DFT results

Au4Cu3In (C2/m), neutral Au-on-In antisite, 32-atom cell, from the pure elements
functional: optB86b-vdW
remark: doubtful: it includes the strain energy of another functional's geometry
formation energy: 0.37 eV

Mg2AlBiO6 (R3, no. 146), neutral vacant O site (site 2 of 2), 40 atoms per supercell, pure elements as reference
functional: mBEEF
remark: doubtful: it includes the strain energy of another functional's geometry
formation energy: 2.07 eV

ScAlN2 (P2/m, no. 10), neutral vacant N site (site 3 of 4), 32 atoms per supercell, pure elements as reference
functional: r2SCAN
formation energy: 4.15 eV

HfZr3Sb2As2 (P3m1), neutral Sb interstitial, 32-atom cell, from the pure elements
functional: r2SCAN
formation energy: 4.53 eV

ZrNi4Cu (F-43m, no. 216), neutral Ni-on-Cu antisite defect, 24 atoms per supercell, pure elements as reference
functional: PBEsol
formation energy: 0.18 eV

Y2CuZnAs2O2 (P-4m2, no. 115), neutral vacant Zn site, 32 atoms per supercell, pure elements as reference
functional: r2SCAN+SOC
remark: doubtful: it includes the strain energy of another functional's geometry
formation energy: 1.94 eV

In6AlPSb6 (P1, no. 1), neutral vacant In site (site 2 of 6), 28 atoms per supercell, pure elements as reference
functional: PBEsol
remark: doubtful
formation energy: 2.51 eV

W3VS7Se (Pm, no. 6), neutral vanadium-on-W antisite defect (next to 4 S and 2 Se), 24 atoms per supercell, pure elements as reference
functional: r2SCAN+D3(BJ)
formation energy: -0.12 eV

ZrSc3N4 (Pm-3m, no. 221), neutral vacant N site (next to 4 Sc and 2 Zr), 32 atoms per supercell, pure elements as reference
functional: PBEsol
formation energy: 4.14 eV

Ta3Mn7FeAl (P3m1, no. 156), neutral Al-on-Ta antisite defect (next to 3 Al, 3 Fe, 9 Mn and 1 Ta), 36 atoms per supercell, pure elements as reference
functional: r2SCAN
formation energy: 0.65 eV

Ca3Ga3Si (P-1, no. 2), neutral vacant Ga site (next to 2 Ga), 28 atoms per supercell, pure elements as reference
functional: r2SCAN
formation energy: 1.52 eV

CoAu2Cu3Sn6 (P3m1, no. 156), neutral vacant Cu site (next to 1 Au, 1 Cu and 6 Sn), 36 atoms per supercell, pure elements as reference
functional: r2SCAN+SOC
remark: doubtful: it includes the strain energy of another functional's geometry
formation energy: 0.39 eV

NbPt5Cu2 (C2/m, no. 12), neutral Nb-on-Pt antisite defect (next to 4 Nb and 8 Pt), 32 atoms per supercell, pure elements as reference
functional: BEEF-vdW
remark: doubtful: it includes the strain energy of another functional's geometry
formation energy: -0.20 eV

Y4Pd3Ge (Pmm2, no. 25), neutral vacant Y site (next to 1 Ge and 6 Pd), 32 atoms per supercell, pure elements as reference
functional: PBEsol
formation energy: 3.07 eV

V8W5 (R-3m, no. 166), neutral vacant W site (15-fold site), V-rich environment, 52 atoms per supercell
functional: r2SCAN+SOC
remark: doubtful: it includes the strain energy of another functional's geometry
formation energy: 5.29 eV

Na2MnSnSe4 (I-4), neutral Na vacancy (site 2 of 2), 32-atom cell, from the pure elements
functional: r2SCAN
formation energy: 3.03 eV

WMo3S6Te2 (P-6m2, no. 187), neutral vacant Mo site (next to 6 S), 36 atoms per supercell, pure elements as reference
functional: MACE-MPA-0 (machine-learned potential)
remark: doubtful: it includes the strain energy of another functional's geometry
formation energy: 5.29 eV

Hf3ZrS5Te3 (Pm, no. 6), neutral vacant S site (site 1 of 5), 24 atoms per supercell, pure elements as reference
functional: rVV10
formation energy: 4.28 eV

Y6Sb5Se (C2/m, no. 12), neutral vacant Y site (site 2 of 2), 36 atoms per supercell, pure elements as reference
functional: r2SCAN
remark: doubtful
formation energy: 3.72 eV

In5GaP3As3 (Cm, no. 8), neutral Ga-on-P antisite defect (site 1 of 3), 36 atoms per supercell, pure elements as reference
functional: vdW-DF-C09
remark: doubtful: it includes the strain energy of another functional's geometry
formation energy: 1.91 eV

Zr3GaO (Cmcm, no. 63), neutral Ga-on-Zr antisite defect (15-fold site), 30 atoms per supercell, pure elements as reference
functional: PBEsol
formation energy: 1.24 eV

Sr2Au4AgSn3 (P-4m2), neutral Au vacancy (site 1 of 3), 30-atom cell, from the pure elements
functional: r2SCAN+SOC
remark: doubtful: it includes the strain energy of another functional's geometry
formation energy: 0.74 eV

HfZrN2O (I4mm), neutral Zr vacancy, 25-atom cell, from the pure elements
functional: r2SCAN+D3(BJ)
formation energy: 14.46 eV

In3Ga3As4Sb2 (Pm, no. 6), neutral Ga-on-Sb antisite defect (next to 1 Ga and 3 In), 24 atoms per supercell, pure elements as reference
functional: optB86b-vdW
remark: doubtful: it includes the strain energy of another functional's geometry
formation energy: 0.61 eV

SnPt4Se10 (P-3m1, no. 164), neutral vacant Se site (site 4 of 5), 45 atoms per supercell, pure elements as reference
functional: rev-vdW-DF2
remark: doubtful: it includes the strain energy of another functional's geometry
formation energy: 1.97 eV

Sr2Ag3AlSn4 (P-4m2, no. 115), neutral Ag-on-Sn antisite defect (site 1 of 3), 30 atoms per supercell, pure elements as reference
functional: r2SCAN
remark: doubtful
formation energy: 0.36 eV

Pd12InSb3 (P4/mmm, no. 123), neutral In-on-Pd antisite defect (site 4 of 5), 32 atoms per supercell, pure elements as reference
functional: r2SCAN
formation energy: 0.49 eV

ZrWMo2S8 (P3m1), neutral S vacancy (site 4 of 8), 36-atom cell, from the pure elements
functional: rVV10
formation energy: 3.27 eV

SrPdAg4 (P-6m2, no. 187), neutral Ag-on-Pd antisite defect, 36 atoms per supercell, pure elements as reference
functional: PBEsol
formation energy: 0.48 eV

InAl3B2P6 (P1, no. 1), neutral B-on-P antisite defect (site 6 of 6), 24 atoms per supercell, pure elements as reference
functional: r2SCAN+rVV10
formation energy: 2.23 eV

Co5Ni2Al5 (C2, no. 5), neutral Co-on-Ni antisite defect, 36 atoms per supercell, pure elements as reference
functional: r2SCAN
remark: doubtful: it includes the strain energy of another functional's geometry
formation energy: 0.14 eV

BaPd6Si4 (P-6m2, no. 187), neutral vacant Si site (8-fold site), 33 atoms per supercell, pure elements as reference
functional: MACE-MPA-0 (machine-learned potential)
formation energy: 0.94 eV